Simulation summary

Q: What does r2SCAN+rVV10 give for ZnC2N4H2 (#14)?
A: The formation energy is -0.06 eV/atom.

Q: What does LDA give for Ca2MgN (#166)?
A: The formation energy is -0.74 eV/atom.

Task: estimate the r2SCAN result for Li7Lu3Ir2 (P4/mmm).
Answer: net magnetic moment 0.00 μB/atom

Q: What does PBEsol give for CsRuPt3P2 (#129)?
A: The formation energy is -0.49 eV/atom.

Task: estimate the DD-r2SCANH result for K2O (#189).
Answer: excess of the least direct gap over the band gap by DD-r2SCANH 0.00 eV

Q: What does an optimally tuned hybrid (PBE-based) give for ZnGeN2 (#122)?
A: The tuned share of exact exchange at short range is 21.2 % and the spread of the Wannier function that it's tuned on is 1.49 Å².

Task: estimate the r2SCAN result for NaSr2IO6 (#14) (temperature: 300).
Answer: lattice thermal conductivity in its best direction at 300 K by the Boltzmann equation in r2SCAN 2.15 W/(m K), lattice thermal conductivity in its worst direction at 300 K by the Boltzmann equation in r2SCAN 1.61 W/(m K), ratio of the best direction's lattice thermal conductivity to the worst's at 300 K by the Boltzmann equation in r2SCAN 1.33, mean lattice thermal conductivity with one isotope of each element at 300 K by the Boltzmann equation in r2SCAN 1.90 W/(m K), mean width of the phonons, as a share of their frequency, at 300 K by the Boltzmann equation in r2SCAN 3.0 % and share of the lattice thermal conductivity that is tunnelling between modes at 300 K by the Boltzmann equation in r2SCAN 13 %

Q: What does r2SCAN give for SmNbO4 (#15)?
A: The density is 6.57 g/cm³ and the energy above competing phases is -126 meV/atom.

Task: estimate the r2SCAN result for Ag8O3 (#164).
Answer: volume 15.0 Å³/atom

Q: What does r2SCAN give for Cu2HfTe3 (#12) (remark: without LO-TO splitting)?
A: The highest zone-center phonon frequency is 207 cm-1.

Q: What does r2SCAN, for the best-conducting or the mean polarisation give for BaMg5 (#191)?
A: The energy of the lowest plasmon for the best-conducting or the mean polarisation is 9.53 eV.

Q: What does r2SCAN give for Nd3Th2C4 (#71) (remark: 4f moments left out)?
A: The largest atomic moment is 0.06 μB, the magnetisation is 0.05 T and the size of the spin polarisation at Fermi level is 2 %.